First-principles data

At the r2SCAN level, hexagonal titanium iridium phosphide Ti6IrP2 (P-62m, No. 189) shows an electrons per atom (filled shells, Ti 3d) of 3.0, a band centre from the Fermi level (filled shells, Ti 3d) of -1.75 eV, an electrons per atom (filled shells, Ir 5d) of 7.9, a band centre from the Fermi level (filled shells, Ir 5d) of -3.75 eV, an electrons per atom (filled shells, P 3p) of 3.9 and a band centre from the Fermi level (filled shells, P 3p) of -4.17 eV.